With rigid-ion Morse (force field), we obtain for the (010) surface of Li2ZrO3 (Cmmm) (19.0 Å film) a surface energy of 0.73 J/m².